DFT results

Calculations on WMnO4 [#65] with HSE06 yield a net magnetic moment of 0.00 μB/atom.

Calculations on MnCo3Ga4 [#123] with r2SCAN (remark: doubtful: the cells may be in different spin or electronic states, so their differences needn't come from the stated change) yield a net magnetic moment of 0.48 μB/atom.

With HSE06, we obtain for RbMoF6 [R-3] a net magnetic moment of 0.12 μB/atom.

Calculations on LiCrBr4 [#82] with PBEsol yield a net magnetic moment of 0.00 μB/atom.

Calculations on Ni3Au3Pd2 [C222] with optPBE-vdW yield a net magnetic moment of 0.23 μB/atom.

Calculations on RePtMo2S8 [#187] with rVV10 yield a net magnetic moment of 0.04 μB/atom.

Calculations on GdCuO2 [#194] ((0001)-plane biaxial strain: -3%) with r2SCAN yield a net magnetic moment of 1.75 μB/atom.

With HSE06+D3(BJ), we obtain for CuCl3 [#12] (under uniaxial strain of -1.2% in the [001] direction) a net magnetic moment of 0.00 μB/atom.

With HSEsol, we obtain for VRuCuZn [#216] a net magnetic moment of 0.46 μB/atom.

With r2SCAN+D3(BJ), we obtain for FeNO2F6 [#65] (pressurized to 6 GPa) a net magnetic moment of 0.30 μB/atom.

With PBEsol+SOC, we obtain for Ca2VO4 [I4/mmm] a net magnetic moment of 0.11 μB/atom.

Calculations on Co5Al4Si [#123] with LDA yield a net magnetic moment of 0.10 μB/atom.